Computed values

compound; space group; theory; incompressibility [GPa]
tetragonal SrLaCu₂Ge₂N₂; P4mm; DFT-r2SCAN; 104